Q: What does GGA-PBE give for tetragonal strontium acetylide?
A: The lattice constant a is 4.118 Å, the lattice constant c is 6.806 Å, the density is 3.212 g/cm³, the mean distance to the nearest neighbour is 1.765 Å, the shortest distance from C to its first shell of neighbours is 1.262 Å and the longest distance from C to its first shell of neighbours is 1.262 Å.
Experiment gives SrC2 (I4/mmm) a = 4.11, c = 6.68 Å (tetragonal) and a density of 3.19 g/cm³ (pycnometry).

Q: What does GGA-PBEsol give for Mg3ZnO4 (space group R-3m) (at 9 GPa)?
A: The lattice constant a is 2.943 Å, the lattice constant c is 28.75 Å, the density is 4.671 g/cm³, the mean distance to the nearest neighbour is 2.072 Å, the shortest distance from Mg to its first shell of neighbours is 2.060 Å and the longest distance from Mg to its first shell of neighbours is 2.077 Å.

Task: estimate the GGA-PBE result for Sn2PbSi5 (space group Pm) (+2.4% biaxial strain in the (001) plane).
Answer: lattice constant a 6.121 Å, lattice constant b 4.302 Å, lattice constant c 8.290 Å, density 4.450 g/cm³, mean distance to the nearest neighbour 2.485 Å and shortest distance from Pb to its first shell of neighbours 2.687 Å

Q: What does GGA-PBEsol give for Sn3Si5C4Ge4 (space group Pm)?
A: The lattice constant a is 5.554 Å, the lattice constant b is 3.141 Å, the lattice constant c is 15.53 Å, the density is 5.180 g/cm³, the mean distance to the nearest neighbour is 2.106 Å and the β of the conventional cell is 98.75 °.

Task: estimate the GGA-PBE result for RhAg2Cu2Al5 (space group Cm).
Answer: lattice constant a 12.70 Å, lattice constant b 4.185 Å, lattice constant c 7.052 Å, density 6.111 g/cm³, mean distance to the nearest neighbour 2.543 Å and β of the conventional cell 122.7 °

Task: estimate the GGA-PBEsol result for Sn2GeSi (space group P-4m2).
Answer: lattice constant a 4.280 Å, lattice constant c 6.046 Å, density 5.071 g/cm³ and mean distance to the nearest neighbour 2.612 Å

Task: estimate the GGA-PBE result for LuFe2B2 (space group I4/mmm).
Answer: lattice constant a 3.459 Å, lattice constant c 9.253 Å, density 9.245 g/cm³ and mean distance to the nearest neighbour 2.209 Å
In experiments on LuFe2B2 (I4/mmm), a = 3.499, c = 9.288 Å (ThCr2Si2 type, 298 K).

Q: What does r2SCAN meta-GGA give for BaSrHf2O6 (space group P4/mmm) (P4/mmm order with 67% unlike pairs)?
A: The lattice constant a is 4.135 Å, the lattice constant c is 8.266 Å, the density is 7.963 g/cm³ and the mean distance to the nearest neighbour is 2.237 Å.